Simulation summary

* Co on the Ti sublattice at the (113) twin in C54 TiSi2, areal solute density 1.4 atoms/nm², lattice parameters ordered a < b < c: DFT (r2SCAN) (remark: not checked against measurements) segregation energy at the most favorable site relative to the corresponding bulk TiSi2 site, negative if segregating -1.83 eV